Calculations on Bi diffusion along the coincidence interface of Cu(111) with Si-terminated 3C-SiC(111) (matched at 13:9 surface cells, rotated by 13.9°, SiC strained by -1.4% and -1.4%) with GGA-PBEsol (remark: the same calculation in r2SCAN missed its lab check; an idealized interface) yield a Q ∥ [-101] (incl. any defect formation) of 1.77 eV, a Q ∥ [1-21] (incl. any defect formation) of 1.77 eV, an activation energy in the easiest direction minus the bulk value of 0.21 eV and a difference between grain-boundary and bulk activation energies plus segregation energy (lowest-barrier direction) of -0.32 eV.
With B3LYP-D4/C-PCM, we obtain for the first transition state in the aqueous oxidation of the Ge-Ge bond of GeH(OH)2-GeH3 (a cluster model of germanium) by H2O2 with F⁻ (3 further explicit waters, etchant at 1 mol/L, its parts already together, multistep oxidation; at this point: Ge-O forms and 2 H transfers) a length of the Ge–Ge bond to the leaving group of 2.441 angstrom, a magnitude of the imaginary frequency ν‡ of 285 cm-1, a forming Ge–O bond distance of 2.172 angstrom and a forming bond–leaving group bond angle of 89 deg.